First-principles data

At the r²SCAN with HSE06 band edges level, Mo on C's site in C (Fd-3m) (remark: a charge may not be stable) shows an upper limit of the stable charge-state range of 2 e.

According to ωB97X-D3(BJ), the gas-phase conversion of MoO2I2 to MoO2ClI via protonolysis by HCl with release of HI has a r(Mo–Cl) for the bond formed in the first product of 2.24 Å, a Mayer bond order (MBO) of the newly formed Mo–Cl bond in the first product of 1.00, a Hirshfeld partial charge on the Mo atom of the first product of 0.82 e, a r(H–I) for the bond formed in the second product of 1.61 Å and a Mayer bond index for the H-I bond formed in the second product of 0.99.

At the CCSD(T)//ωB97X-D3(BJ) level, the gas-phase dissociative electron attachment e⁻ + SnMeEt → SnMe⁻ + C2H5 (remark: not checked against measurements) shows an Eth (thermochemical, 0 K) of 1.27 eV.

According to r²SCAN-D4//ωB97X-D3(BJ), the O-atom transfer PtCl2(CO)(g) + N2O(g) → PtOCl2(CO)(g) + N2(g) (remark: the same calculation in ωB97M-V missed its lab check on activation energies; strong spin-orbit coupling is left out) has an enthalpic barrier at 298 K from infinitely separated reactants along the singlet reaction path of 90.7 kJ mol⁻¹.

At the a collision-limit estimate on ωB97M-V//PBE0-D3(BJ) level, the gas-phase reaction ScCl2(NHtBu) → ScCl2 + NHtBu (remark: not checked against measurements) shows a log10 k∞ (s⁻¹), upper bound, 200 °C of -24.1, a log10 k∞ (s⁻¹), upper bound, 300 °C of -16.5 and a log10 k∞ (s⁻¹), upper bound, 400 °C of -11.1.

At the r²SCAN ΔSCF level, an In atom (neighbours O at 2.15, 2.21, 2.22, 2.34 and 2.48 Å; H at 1.86 Å; nearest metal Zn at 3.12 Å; 1.86 Å from the defect) at an O vacancy holding one H (charge +1; as H on metal; the missing O was bonded to 3 In and 1 Zn; nearest metals In at 2.0 Å, In at 2.2 Å, Zn at 2.2 Å, In at 2.7 Å and In at 3.5 Å) in amorphous In-Ga-Zn oxide (In:Ga:Zn = 5:1:3) (remark: not checked against measurements; a learned potential made the glass; without the cell's charged background, about 0.2 eV higher per unit of positive charge) shows an indium 3d core-level binding energy minus its mean value in the film without defects of 0.32 eV.

At the r²SCAN level, an O atom (bonded to 2 In and 1 Ga; to 3 In and 1 Ga without the defect; 2.92 Å from the defect) at interstitial H (charge +1; as a hydroxyl; nearest metals In at 2.4 Å, Ga at 2.7 Å, In at 2.7 Å, In at 2.8 Å and In at 2.9 Å) in amorphous In-Ga-O with In:Ga = 3:1 (remark: not checked against measurements; a learned potential made the glass; without the cell's charged background, about 0.2 eV higher per unit of positive charge; with the core hole its sign may differ) shows an initial-state ΔBE(O 1s) vs. the O mean in the defect-free film of 0.64 eV and an O 1s binding energy shift without final-state effects, relative to the same atom in the absence of the defect of -0.09 eV.

At the r²SCAN+rVV10 level, a P4mm BaTiO3(001) ferroelectric capacitor with SrO-terminated SrRuO3(001) top and bottom electrodes in short circuit (17-cation-layer film, TiO2 termination, biaxial epitaxial strain of -1%, SrRuO3 (cubic perovskite) strained to the film lattice, abrupt monodomain model, polarization pointing from the first layer to the last) (remark: not checked against measurements) shows a Bader charge averaged over the cations in cation plane 7 of 2.29 e, a Bader charge averaged over the cations in cation plane 8 of 1.56 e, a Bader charge averaged over the cations in cation plane 9 of 2.29 e, a Bader charge averaged over the cations in cation plane 10 of 1.56 e, a Bader charge averaged over the cations in cation plane 11 of 2.29 e and a Bader charge averaged over the cations in cation plane 12 of 1.56 e.

At the HSE06 on r²SCAN geometries level, an O atom (bonded to 3 In; 3.04 Å from the defect) at an O vacancy (charge 0; the missing O was bonded to 3 In; nearest metals In at 1.7 Å, In at 1.9 Å, In at 2.3 Å, In at 3.1 Å and Ga at 3.3 Å) in amorphous phase of In-Ga-Zn-O with 2:1:1 cation stoichiometry (remark: such values missed their lab check; a learned potential made the glass) shows a nuclear quadrupole coupling constant C_Q of ¹⁷O of 4.02 MHz.

According to transition-state theory on optB88-vdW//r²SCAN+rVV10, the reaction SiH2(NEt2)2 → SiH(NEt2)2* + H* (SiH2(NEt2)2 = bis(diethylamino)silane) on bare Ru(0001) surface (1.57 nm² supercell, gas pressure 10 Pa) (remark: r2SCAN+rVV10 missed its lab check on sticking probabilities; an upper limit; no saddle was found) has a log10 of the net turnover frequency in s⁻¹ at 150 °C, neglecting competing reactions of 4.3, a log10 of the net turnover frequency in s⁻¹ at 250 °C, neglecting competing reactions of 4.2, a log10 of the net turnover frequency in s⁻¹ at 350 °C, neglecting competing reactions of 4.2 and a log10 of the net turnover frequency in s⁻¹ at 450 °C, neglecting competing reactions of 4.2.

At the HSE06 on r²SCAN geometries level, a Ga atom (neighbours O at 1.87, 1.88, 2.09 and 2.10 Å; H at 1.62 Å; nearest metal Ga at 3.03 Å; 1.62 Å from the defect) at an O vacancy holding two H (charge 0; as two H on metals; the missing O was bonded to 3 Ga; nearest metals Ga at 1.8 Å, Ga at 1.8 Å, Ga at 2.5 Å, Ga at 3.1 Å and Ga at 3.5 Å) in amorphous Ga2O3 (remark: such values missed their lab check; a learned potential made the glass; the sign means little, as η is near 1) shows a ⁷¹Ga quadrupolar coupling constant C_Q of 16.3 MHz and an electric-field-gradient (EFG) asymmetry η of 0.93.

According to r²SCAN+rVV10, one Cr atom on suspended single-layer 1H-MoTe2 with one O substituting for Te on the upper side (transition state for permeation through the layer) has an out-of-plane position relative to the sheet centre plane of -2.08 Å, a QTAIM charge of Cr of 0.68 e, a Cr magnetic moment (Hirshfeld) of 3.51 μ_B, a net spin magnetization of 4 μ_B, a shortest Cr-Mo distance of 2.45 Å and a shortest Cr-Te distance of 2.46 Å.

According to r²SCAN, an O atom (bonded to 1 In, 1 Ga and 1 Zn; 3.15 Å from the defect) at an O vacancy holding two H (charge +2; as one H on metal and a hydroxyl; the missing O was bonded to 2 In and 2 Zn; nearest metals In at 2.0 Å, Zn at 2.2 Å, In at 2.4 Å, Zn at 2.7 Å and Zn at 3.1 Å) in amorphous phase of In-Ga-Zn-O with 3:1:1 cation stoichiometry (remark: such values missed their lab check; a learned potential made the glass) has a nuclear quadrupole coupling constant C_Q of ¹⁷O of 4.07 MHz and an electric-field-gradient (EFG) asymmetry η of 0.60.

According to RPBE on r²SCAN geometries, Ru impurity in ZrN (Fm-3m, No. 225) (element-rich limits at μi = μi(pure element) or where a vacancy formation energy reaches zero, other compounds neglected) (remark: the same calculation in r2SCAN missed its lab check) has an equilibrium activation energy for diffusion by the N vacancy mechanism, relative to its most stable site (Zr-rich limit) of 2.81 eV and an activation energy for N-vacancy-mediated diffusion at equilibrium under N-rich conditions, referenced to the most stable site of 8.24 eV.

At the binary-encounter-Bethe (BEB) theory on Hartree-Fock orbitals with an ωB97M-V threshold level, gaseous Si(OMe)3(OEt) (name: ethoxytrimethoxysilane) (remark: not checked against measurements) shows a 100 eV total electron ionisation (EI) cross-section of 21.2 Å², a 200 eV total electron ionisation (EI) cross-section of 17.6 Å², a 500 eV total electron ionisation (EI) cross-section of 10.7 Å² and a 1000 eV total electron ionisation (EI) cross-section of 6.54 Å².

At the r²SCAN+rVV10 level, the etch step (*Si)GeI3 + HCl(g) → *SiH + GeI3Cl(g) (HCl breaking the last Ge-Si back bond) on Si(111) with one H on each top Si atom (1.15 nm² supercell) (remark: not checked against measurements) shows an energy of adsorption before the reaction step (negative if bound) of -0.24 eV, a reaction energy from the separated reactants to the separated products of 0.08 eV, a reaction energy with products still adsorbed, relative to the separated reactants of -0.18 eV and an E_des of the gaseous product of 0.25 eV.

At the PBE0-D3(BJ) level, the gas-phase reaction La(vinyl)3 → LaH(vinyl)2 + C2H2 shows an imaginary frequency of the transition state (absolute value) of 335 1/cm, a C-H distance of the breaking bond at the TS of 2.187 Å, a La-C distance of the breaking bond at the TS of 2.793 Å and an interatomic distance between lanthanum and hydrogen in the transition state, for the bond that forms of 2.148 Å.

At the ωB97M-V/SMD//B3LYP-D4 level, aqueous-phase Si–N bond breaking by H3PO4 in silicon nitride modeled by the Si(NH2)3-NHSi(OH)3 cluster (associative attack at 1 molar etchant, with 3 more water molecules included explicitly) (remark: this method missed its lab check; probably overstates the barrier, as another protonated group would leave first; ωB97M-V's Si-N barriers are far below those from measured etch rates) shows a ΔG‡ at 25 °C (maximum rise in G from the reactants or any prior minimum) of 56.4 kJ mol⁻¹ and a common logarithm of the transition-state theory (TST) rate per bond per second in 1 molar etchant at 25 °C of 2.9.

At the B2GP-PLYP-D3(BJ)//ωB97X-D3(BJ) level, the fragmentation of gaseous IrO2(OH) into IrO2 and OH⁻ upon electron capture (remark: not checked against measurements) shows an Eth (thermochemical, 0 K) of 1.90 eV.

At the rev-vdW-DF2//PBE0-D3(BJ) level, the gas-phase reaction MoBr3 → MoBr2 + Br (remark: not checked against measurements) shows a heat of reaction, ΔH, at 298 K of 348.5 kJ mol⁻¹.

At the GGA-PBEsol level, a kink in the [011]-directed step bounding the (100) terrace of Cu (Fm-3m, No. 225) (non-reconstructed (29 -5 3) vicinal model, 10.1 Å between kinks, 9.1 Å terraces) shows a drop in kink creation energy on geometry optimisation of 27 meV and an excess broken bonds per kink over a straight step (bond length ≤ 3.03 Å) of 1.

At the r²SCAN+rVV10//rev-vdW-DF2 level, the reaction Ru(s) + SiH(CH3)3(g) → RuSi(s) + 1/2 C(s) + 5/2 CH4(g) (remark: not checked against measurements) shows a reaction energy without zero-point or thermal corrections of -1.66 eV, a thermodynamic driving force as ΔG of reaction at 200 °C, each gas at 1 bar of -2.39 eV, a thermodynamic driving force as ΔG of reaction at 300 °C, each gas at 1 bar of -2.54 eV and a thermodynamic driving force as ΔG of reaction at 400 °C, each gas at 1 bar of -2.69 eV.

According to DD-r²SCAN, Mg on Si's site next to Sn on Si's site in alpha-quartz SiO2 (P3221) (net spin 0 μB at charge 0 and 1 μB at charge -1) (remark: it has rearranged away from the named sites) has an ε(0/−1) − Ev of 4.62 eV and an Ec − ε(0/−1) of 5.96 eV.

According to r²SCAN+rVV10 on rescaled rev-vdW-DF2 geometries, the As_Al defect 2.1 Å beneath the Al/Co-terminated (110) surface of CoAl (remark: the same calculation in rev-vdW-DF2 missed its lab check on pure metals; the slab may have a lower magnetic state) has a substitutional incorporation energy (As source: gaseous AsH3 minus 3/2 H2, Al sink: crystalline Al) of 0.38 eV and a ΔE_seg (this site minus the equivalent site at 4.1 Å depth) of -0.54 eV.